PET-OMAD-S (machine-learned potential) predicts that hexagonal C6 Nb1 Ta5 in P-62m, hexagonal (remark: doubtful: the cell and its end members may not have kept one structure) has an enthalpy of mixing ΔH_mix from the P-62m end members TaC and NbC of -10.77 meV/atom. WC gives hexagonal C3 Nb2 Ta1 in P-62c, hexagonal (remark: doubtful: it includes the strain energy of another functional's geometry) an enthalpy of mixing ΔH_mix from the P-62m end members TaC and NbC of -14.53 meV/atom.